DFT results

Q: What does GGA-PBEsol give for the neutral tellurium vacancy (site 2 of 4) in Cd6MgSe3Te4 (R3m) (relative to the pure elements, supercell of 42 atoms)?
A: The energy of formation is 2.47 eV.

Task: estimate the r2SCAN meta-GGA result for a neutral boron-on-beryllium antisite defect (11-fold site) in Be4B (tetraberyllium boride) (P4/nmm) (40-site supercell).
Answer: electronic DOS in a window of about ±0.4 eV centered on the Fermi energy 0.091 states/eV per atom

Task: estimate the HSE06 hybrid DFT result for a (100) slab of Pd2Si2Y (around 8 angstroms thick, outermost palladium swapped out for nickel).
Answer: E_vac − EF 4.13 eV

Task: estimate the r2SCAN meta-GGA result for an iodine dopant on a tellurium site in BiLaTe (P4/nmm) (substituted fraction x = 1/8) (remark: doubtful).
Answer: substitutional energy -0.43 eV

Task: estimate the GGA-PBEsol result for Hf4NbN4 (I4/m).
Answer: atomic volume 12.4 A^3/atom

Q: What does GGA-PBEsol give for L10 IrNb?
A: The electronic DOS in a window of about ±0.4 eV centered on the Fermi energy is 0.820 states/eV per atom.

Q: What does r2SCAN meta-GGA give for a tellurium dopant on an aluminum site in zinc-blende aluminum phosphide (6.25% Te doping) (remark: doubtful: the moment doesn't fit the electron count, so bands are partly filled on this k-mesh)?
A: The cell spin magnetic moment is 0.556 Bohr magnetons and the maximum local spin moment is 0.112 Bohr magnetons.

Task: estimate the GGA-PBEsol result for Cu2PS4 (I-42m).
Answer: ΔEf -0.29 eV/atom

Task: estimate the GGA-PBEsol result for Si substituting for Al in Ti3ZnAl (C2/c) (1 in 6).
Answer: electronic DOS in a window of about ±0.4 eV centered on the Fermi energy 0.959 states/eV per atom

Task: estimate the SevenNet-l3i5 (machine-learned potential) result for TlSbTe2 (thallium antimony telluride) (C2/m).
Answer: K0 28 GPa

Task: estimate the GGA-PBEsol result for CoSi2Zr2(001) (C2/m) (film 8.2 angstroms in thickness).
Answer: theoretical E_gap 0.00 eV

Task: estimate the GGA-PBEsol result for Pt substituting for Rh (next to 8 Hf and 6 Rh) in Hf4MnRh3 (P4/mmm) (1 in 12).
Answer: electronic DOS in a window of about ±0.4 eV centered on the Fermi energy 0.735 states/eV per atom

Q: What does r2SCAN meta-GGA give for ordered In0.5Ga0.5As(100) (P-4m2) (film 18.7 angstroms in thickness)?
A: The theoretical min. direct gap is 0.787 eV.
Measurements on In0.5Ga0.5As (alloy, F-43m) find a band gap of 0.72 eV (polycrystal, 300 K, direct, n = 5e16 to 2.5e18 cm-3, photoconductivity).

Task: estimate the DFT-LDA result for a (11-20) slab of AlW2 (~13 Å thick ({110} of the parent cubic lattice)).
Answer: E_vac − EF 5.11 eV

Q: What does HSE06 hybrid DFT give for BiO3Sc(001) (P21/c) (film 3.8 angstroms in thickness)?
A: The theoretical E_gap is 5.14 eV.

Task: estimate the r2SCAN+rVV10 result for a neutral Sn vacancy in SnSi9 (I-4) (40-atom cell).
Answer: cell spin magnetic moment 2 Bohr magnetons and maximum local spin moment 0.148 Bohr magnetons

Q: What does HSE06 hybrid DFT give for a (001) film of Nb2W (about 10 Å thick, with Ta for the outermost Nb)?
A: The electronic DOS in a window of about ±0.2 eV centered on the Fermi energy is 0.536 states/eV per atom.

Task: estimate the PET-MAD-S 1.6 (machine-learned potential) result for MoV(110) (Pm-3m) (film 12.9 angstroms in thickness).
Answer: surface formation energy 2.86 J m-2

Q: What does GGA-PBEsol give for C2S2Ti3Zr (P3m1)?
A: The min. optical phonon freq. at Γ (imag. as negative) is 137.8 cm-1.

Task: estimate the BLYP result for the neutral silicon vacancy (5-fold site) in Ca2Pt4Si3Sn (P-4m2) (30-site supercell).
Answer: electronic DOS in a window of about ±0.4 eV centered on the Fermi energy 0.424 states/eV per atom

Task: estimate the GGA-PBEsol result for the (010) surface of AgTeI (C2/m) (6.3 Å film).
Answer: surface formation energy 0.37 J m-2

Q: What does GGA-PBEsol give for a lead dopant on an aluminum site in Al4AuPt (P4/mmm) (substituted fraction x = 1/16)?
A: The electronic DOS in a window of about ±0.4 eV centered on the Fermi energy is 0.355 states/eV per atom.

Task: estimate the r2SCAN meta-GGA result for the (100) face of Ni3Al (trinickel aluminide) (Pmmn) (film 6.1 angstroms in thickness).
Answer: surface formation energy 2.10 J m-2

Task: estimate the r2SCAN meta-GGA result for K6Na6BiSb3 (Cm) (remark: doubtful: it includes the strain energy of another functional's geometry).
Answer: excess enthalpy over a mechanical mixture of P3m1 K3Na3Bi2 and P3m1 K3Na3Sb2 -0.259 meV/atom

Q: What does r2SCAN meta-GGA give for Pd6TeS5 (R32)?
A: The electronic DOS in a window of about ±0.4 eV centered on the Fermi energy is 0.561 states/eV per atom.

Task: estimate the r2SCAN meta-GGA result for V3Mn2ReCo3Pt3 (P-1) (remark: doubtful).
Answer: electronic DOS in a window of about ±0.4 eV centered on the Fermi energy 0.706 states/eV per atom, spin polarisation in the vicinity of the Fermi level -37.90 %, Voigt–Reuss–Hill shear modulus 106.8 GPa, E_Hill 268.1 GPa, maximum local spin moment 3.554 Bohr magnetons and excess enthalpy over a mechanical mixture of Pmmm VMnCoPt and Pmmm VReCoPt 1.556 meV/atom

Task: estimate the r2SCAN meta-GGA result for a germanium dopant on a gallium site in Co2GaIr2Mn2Si (P-4m2) (substituted fraction x = 1/4).
Answer: electronic DOS in a window of about ±0.4 eV centered on the Fermi energy 0.349 states/eV per atom, spin polarisation in the vicinity of the Fermi level 61.51 %, cell spin magnetic moment 37.4 Bohr magnetons and maximum local spin moment 3.542 Bohr magnetons

Task: estimate the HSE06 hybrid DFT result for the (10-10) surface of TaCrGe (P-62m) (5.8 Å film).
Answer: theoretical E_gap 0.00 eV

Q: What does rev-vdW-DF2 give for Bi2Sb4SeTe8 (Cm)?
A: The atomic volume is 32.9 A^3/atom.

Q: What does N12 give for Nb2Sb2TiZr3 (I4mm)?
A: The ΔEf is -0.45 eV/atom.

Q: What does r2SCAN meta-GGA give for Hf5In2(100) (C2/m) (film 12.6 angstroms in thickness)?
A: The electronic DOS in a window of about ±0.2 eV centered on the Fermi energy is 0.968 states/eV per atom.

Task: estimate the GGA-PBEsol result for a (110) slab of Fe4Ge (around 9 angstroms thick, outermost iron swapped out for cobalt).
Answer: E_vac − EF 4.61 eV